MgAl₂O₄ [Cmm2], substitutional Br on the O site by a hydrogen-like model (on r²SCAN's band mass) (remark: a hydrogen-like estimate) -> HSE06 bromine donor ionization energy 0.08 eV, min(E_T − E_V, E_C − E_T) for the deepest defect level in HSE06 0.08 eV
2H-SnS₂, substitutional Br on the S site by the study of a defect in HSE06 (with r²SCAN+rVV10's lattice and size correction) -> HSE06 bromine donor ionization energy 0.07 eV, defect acceptor charge transition level (CTL) relative to E_V from the HSE06 hybrid functional 2.34 eV, min(E_T − E_V, E_C − E_T) for the deepest defect level in HSE06 0.07 eV